DFT results

When the (11-20) surface of Hf2PtNiSi2 (R3m) (4.2 Å film) is calculated with HSE06, the calculated lowest direct band-gap energy E_dir is 0.490 eV.
We ran HSE06 on the GeO2 (100) surface (Pnma, orthorhombic) (4.8-Å-thick slab) and found that its calculated lowest direct band-gap energy E_dir is 4.602 eV. Experiment gives bulk GeO2 (rutile, P42/mnm) a band gap of 4.6 eV.
We ran LDA on a sheet of Sn2SSe3 (R-3m) (2 layers) and found that its calculated lowest direct band-gap energy E_dir is 0.681 eV.
When a 2D form of Sb6S3Se2Te4 (Cm, monoclinic) (layer count 2) is calculated with rVV10, the calculated lowest direct band-gap energy E_dir is 0.457 eV.
We ran HSEsol on the BeZnSe2 (010) surface (Pmn21, orthorhombic) (7.6-Å-thick slab) and found that its calculated lowest direct band-gap energy E_dir is 3.525 eV.
When the RbZnI3 (001) surface (C2/m, monoclinic) (11.7-Å-thick slab) is calculated with HSEsol, the calculated lowest direct band-gap energy E_dir is 4.389 eV.
When the ordered PbSe0.75Te0.25 (110) surface (P4/mmm, tetragonal) (15.5-Å-thick slab) is calculated with vdW-DF3-opt2, the calculated lowest direct band-gap energy E_dir is 0.463 eV.
When the GaAl3N3As (11-20) surface (P3m1, trigonal) (8.2-Å-thick slab) is calculated with HSE03+SOC, the calculated lowest direct band-gap energy E_dir is 0.841 eV.
When ZrSnS4 (Pmn21) is calculated with HSE06, the calculated lowest direct band-gap energy E_dir is 1.422 eV and the harmonic mean of the directional hole effective masses is 0.719 m0.
When the SiN2 (110) surface (Pa-3, cubic) (6.3-Å-thick slab) is calculated with HSE06, the calculated lowest direct band-gap energy E_dir is 1.966 eV.
We ran HSE06 on the CaCO3-IIIb (001) surface (12.4-Å-thick slab) and found that its calculated lowest direct band-gap energy E_dir is 6.118 eV.
We ran r2SCAN on Rb5Cl4I (C2/m) and found that its calculated lowest direct band-gap energy E_dir is 4.478 eV.
When the AgInSe2 (11-20) surface (R-3m, rhombohedral) (3.9-Å-thick slab) is calculated with HSE06, the calculated lowest direct band-gap energy E_dir is 3.301 eV. As measured, bulk AgInSe2 (chalcopyrite, I-42d) has a band gap of 1.24 eV (300 K).
We ran GAM on the Ge3Si2C (11-20) surface (P3m1, trigonal) (9.2-Å-thick slab) (remark: doubtful: the gap is so narrow that the bands may be crossed or inverted) and found that its calculated lowest direct band-gap energy E_dir is 0.206 eV.
When a 2D form of AuTlBr4 (C2/m, monoclinic) (layer count 2) is calculated with SG4, the calculated lowest direct band-gap energy E_dir is 1.030 eV.
We ran N12-SX on the ordered Mg0.2Hg0.8Se (100) surface (I-4m2, tetragonal) (6.5-Å-thick slab) and found that its calculated lowest direct band-gap energy E_dir is 1.356 eV.
When the HgGeSe (110) surface (Pmn21, orthorhombic) (9.9-Å-thick slab) is calculated with HSE12, the calculated lowest direct band-gap energy E_dir is 1.306 eV.
We ran HSE06 on the (11-20) surface of CsBrF6 (R-3m) (11.5 Å film) and found that its calculated lowest direct band-gap energy E_dir is 4.854 eV.
We ran r2SCAN+rVV10 on BaScAgS2Se (Cmcm) and found that its calculated lowest direct band-gap energy E_dir is 1.481 eV.
When TaOI2 (C2/m) is calculated with HSE06+D3, the calculated lowest direct band-gap energy E_dir is 1.884 eV.
We ran HISS on the ordered PbS0.5Te0.5 (11-20) surface (R3m, rhombohedral) (10.6-Å-thick slab) and found that its calculated lowest direct band-gap energy E_dir is 1.995 eV.
When the Sr2Sn (001) surface (Pnma, orthorhombic) (15.0-Å-thick slab) is calculated with HSE06, the calculated lowest direct band-gap energy E_dir is 0.419 eV.
We ran rVV10 on a 2D form of TeSe2 (R-3m, rhombohedral) (layer count 2) and found that its calculated lowest direct band-gap energy E_dir is 0.702 eV.
We ran r2SCAN on the (001) surface of TlI3 (Pnma) (9.6 Å film) and found that its calculated lowest direct band-gap energy E_dir is 2.054 eV.